{"formula": "MoN₄Ti₄(100) surface", "sg": "I4/m, No. 87", "case": "13.2 Å film", "xc": "GGA-PBEsol", "surface energy per unit area [J/m^2]": 2.51}
{"formula": "CoCu(0001) surface", "sg": "R3̄m, No. 166", "case": "16.4 Å film", "xc": "r²SCAN", "surface energy per unit area [J/m^2]": 1.66}
{"formula": "In₂SnSrZn(100) surface", "sg": "I4mm, No. 107", "case": "4.7 Å film", "xc": "r²SCAN", "surface energy per unit area [J/m^2]": 0.60}
{"formula": "Al₅P₂Sb₃(100) surface", "sg": "I4̄m2, No. 119", "case": "6.2 Å film", "xc": "GGA-PBEsol", "surface energy per unit area [J/m^2]": 0.73}